Calculated properties

* Rb4H4Te2O10·10H2O [P-1, triclinic]: r2SCAN+rVV10 formation energy -1.25 eV/atom
* MgNi2Si2 [I4/mmm, tetragonal]: r2SCAN formation energy -0.40 eV/atom
* Al4FeTh [Pmma, orthorhombic]: r2SCAN formation energy -0.37 eV/atom
* C3Ta2V2 [C2/m, monoclinic]: r2SCAN formation energy -0.68 eV/atom
* Ca3Ga3N5 [P-1, triclinic]: r2SCAN formation energy -0.85 eV/atom
* Co2MgSi [P4/mmm, tetragonal]: r2SCAN formation energy -0.21 eV/atom
* Co3Mn2Si [Cmmm, orthorhombic]: r2SCAN formation energy -0.33 eV/atom
* Ag5BaLa4 [P4/mmm, tetragonal]: revTPSS formation energy -0.17 eV/atom
* Mn4Si2Zr [P42/mnm, tetragonal]: r2SCAN formation energy -0.45 eV/atom
* Ir2O5 [C2/c, monoclinic]: r2SCAN formation energy -0.75 eV/atom
* Y3Ni3Ga8 [Immm]: PBEsol formation energy -0.64 eV/atom
* BaH8Mg2Rh [P42/mmc, tetragonal]: r2SCAN formation energy -0.46 eV/atom
* BaLa2O4 [Fd-3m]: HSE06 formation energy -3.25 eV/atom
* CsCl-type CsI [Pm-3m, cubic]: r2SCAN formation energy -1.78 eV/atom [experimental value: formation enthalpy -337 kJ/mol (298 K)]
* Cr3AlC2 MAX phase [P63/mmc]: PBEsol formation energy -0.13 eV/atom
* HgInAsSe [R3m]: r2SCAN+rVV10 formation energy -0.32 eV/atom